First-principles data

## amorphous SiO2 with 4.1 OH/nm², tris(cyclopentadienyl)lanthanum adsorbed on a full inhibitor layer of (dimethylamino)trimethylsilane (bound by SiMe3(NMe2) + H* → SiC3H9* + C2H7N; 2.8 per nm²), 1.45 nm² slab cell, gas phase at 10 Pa
transition-state theory on optB88-vdW//r²SCAN+rVV10 results
remark: not checked against measurements; one patch of a glass that a learned potential made; the slab has a lower form; with estimated vibrations
log10 of the equilibrium fractional coverage by the intact molecule, ignoring reactions (250 °C): -3.9

## clean Cu(111) surface, tricarbonyl(trimethylenemethane)ruthenium adsorbed on a full inhibitor layer of isopropanol (bound by iPrOH → C3H7O* + ½ H2; 3.4 per nm²), 1.48 nm² slab cell, gas phase at 10 Pa
transition-state theory on optB88-vdW//r²SCAN+rVV10 results
remark: not checked against measurements; with estimated vibrations
log10 of the equilibrium fractional coverage by the intact molecule, ignoring reactions (250 °C): -8.0

## hydroxylated (-111) surface of monoclinic HfO2 with terminal and bridging OH coverages of 2.3 and 2.3 nm⁻², respectively, MoO2Cl2 adsorbed on a full inhibitor layer of (dimethylamino)trimethylsilane (bound by SiMe3(NMe2) + H* → SiC3H9* + C2H7N; 3.1 per nm²), 1.31 nm² slab cell, gas phase at 10 Pa
transition-state theory on ωB97M-V//r²SCAN+rVV10 results
remark: not checked against measurements; with estimated vibrations
log10 of the equilibrium fractional coverage by the intact molecule, ignoring reactions (400 °C): -10.2

## Ru(0001)-(2×2)-O (0.25 ML, hcp sites), tetrakis(dimethylamido)hafnium adsorbed on a full inhibitor layer of (dimethylamino)trimethylsilane (bound by SiMe3(NMe2) → SiC3H9* + C2H6N*; 1.1 per nm²), less one molecule per cell,, 1.76 nm² slab cell, gas phase at 10 Pa
transition-state theory on r²SCAN+rVV10 results
remark: not checked against measurements; with estimated vibrations
log10 of the equilibrium fractional coverage by the intact molecule, ignoring reactions (250 °C): 0.0

## bare (100) face of TiN, Mo(CO)6 adsorbed, 1.16 nm² slab cell, gas phase at 10 Pa
transition-state theory on optB88-vdW//r²SCAN+rVV10 results
remark: not checked against measurements
log10 of the equilibrium fractional coverage by the intact molecule, ignoring reactions (250 °C): -3.0

## clean W(110) surface, HfCl4 adsorbed on a full inhibitor layer of pinacolborane (bound by HBpin → BC6H12O2* + ½ H2; 2.7 per nm²), 1.48 nm² slab cell, gas phase at 10 Pa
transition-state theory on rev-vdW-DF2//r²SCAN+rVV10 results
remark: not checked against measurements; it binds more strongly between the inhibitors; rates may be too high at low temperature; with estimated vibrations
log10 of the equilibrium fractional coverage by the intact molecule, ignoring reactions (250 °C): -9.7

## bare WC(0001), ending in W, MoO2Cl2 adsorbed on a full inhibitor layer of (dimethylamino)trimethylsilane (bound by SiMe3(NMe2) → SiC4H12N* + CH3*; 1.1 per nm²), 0.88 nm² cell, gas at 10 Pa
transition-state theory on r²SCAN+rVV10 results
remark: not checked against measurements; with estimated vibrations
log10 of the equilibrium fractional coverage by the intact molecule, ignoring reactions (400 °C): 0.0

## amorphous MoO3 with 4.1 OH/nm² (model of the native oxide on Mo), H2O adsorbed on a full inhibitor layer of pyridine (bound by pyridine → C5H4N* + H*; 2.0 per nm²), 1.46 nm² slab cell, gas phase at 10 Pa
transition-state theory on HSE06-D3(BJ)//r²SCAN+rVV10 results
remark: r2SCAN+rVV10 missed its lab check on layers' densities and losses; a structure isn't fully relaxed; its electronic state is in doubt; one patch of a glass that a learned potential made
log10 of the equilibrium fractional coverage by the intact molecule, ignoring reactions (250 °C): -12.5

## a-Si3N4 with 4.3 NH2/nm² and 4.3 NH/nm², H2O adsorbed on a full inhibitor layer of octylphosphonic acid (bound by OctPO3H2 + NH2* → PC8H18O3* + NH3; 4.3 per nm²), 1.16 nm² slab cell, gas phase at 10 Pa
transition-state theory on optB88-vdW//r²SCAN+rVV10 results
remark: r2SCAN+rVV10 missed its lab check on layers' densities and losses; one patch of a glass that a learned potential made; the slab has a lower form
log10 of the equilibrium fractional coverage by the intact molecule, ignoring reactions (250 °C): -11.8